Computed values

crystal; symmetry; method; shear modulus μ [GPa]; elastic modulus [GPa]
tetragonal GdMgAu₂; P4/mmm; DFT (PBE); 8; 22
Ni2NbSn; Fm-3m; r2SCAN meta-GGA; 47; 129